First-principles data

aqueous [WO2(C2H3O2)2(OH)(H2O)]⁻, distorted octahedral, singlet, ligand bound by 2 carboxyl O; ligand, in any protonation state: acetate by B3LYP-D4/C-PCM with no outer waters -> smallest bond length r(W–O) to a ligand carboxyl group 2.045 Å, max r(W–O) for bound carboxyl O 2.191 Å, W–oxo bond length 1.741 Å, W–O(hydroxo) bond length 1.910 Å, length of the W–O(aqua) bond 2.384 Å